DFT results

crystal, space group, system, functional, remark, result, experimental value
Rb2Sb2STeSe2, "P1, triclinic", -, GGA-PBEsol, doubtful, hole mass (harmonic mean over directions) 2.134 m_e, -
In3PAs2, Imm2, -, r²SCAN, without LO-TO splitting, highest zone-center phonon 310 cm⁻¹, -
Fe2O5, "C2/m, monoclinic", -, HSE, not the ground state; doubtful, volume 10.7 Å³ per atom, -
Cs2MgI2Cl2, "I4/mmm, tetragonal", uniaxial strain ε = -2.25% along [100], HISS, -, calculated band gap 5.04 eV, -
MgBeSbH, "P3m1, trigonal", -, WC, -, density of states within about 0.2 eV of the Fermi level 0.130 states/eV per atom, -
ReB2, P63/mmc, -, GGA-PBEsol, -, volume 8.8 Å³ per atom, -
GaAl2P2Sb, I-4m2, at 2 GPa, HSE, -, calculated smallest direct gap 1.744 eV, -
Ta2Al, "Fmmm, orthorhombic", -, r2SCAN+SOC, -, calculated band gap 0.00 eV, "Ta2Al (P42/mnm): band gap 0 eV (metallic, no gap)"
Mg2CdZnO4, "Cm, monoclinic", -, PBEsol+U, doubtful, hole mass (harmonic mean over directions) 1.291 m_e, -
TiV5C3, "R3, rhombohedral", -, SevenNet-0 (machine-learned potential), doubtful: the cell is unstable against strain in DFT, bulk modulus 166 GPa, -
CePtIn3, "I4mm, tetragonal", -, HSE, -, calculated band gap 0.00 eV, -
BaRhZn2, "R-3m, rhombohedral", -, r2SCAN+SOC, -, volume 23.5 Å³ per atom, -